DFT results

Calculations on a Cu atom occupying a Si lattice site in 3C-SiC (3C polytype, charge +1, spin 1, about C3v symmetry, nucleus: C with 3 Si at 1.87 to 1.89 Å and 1 Cu at 2.00 Å, 2.0 Å from the atom with the most spin, mean of 3 alike) with r2SCAN on HSE06 geometries (remark: in a test radical the isotropic part was over 25% off the all-electron value) yield an isotropic ¹³C hyperfine coupling a of 32.2 MHz and an axial ¹³C hyperfine coupling b (A∥ = a + 2b) of 16.0 MHz. With r2SCAN on HSE06 geometries, we obtain for a substitutional Pt atom in C in Fd3̄m (charge -2, spin 1, about C3v symmetry, nucleus: C with 3 C at 1.47 to 1.50 Å and 1 Pt at 1.89 Å, 1.89 Å from the atom with the most spin, mean of 3 alike) (remark: the ground state is unsure; in a test radical the isotropic part was over 25% off the all-electron value) an isotropic ¹³C hyperfine coupling a of 19.3 MHz and an axial ¹³C hyperfine coupling b (A∥ = a + 2b) of 14.4 MHz.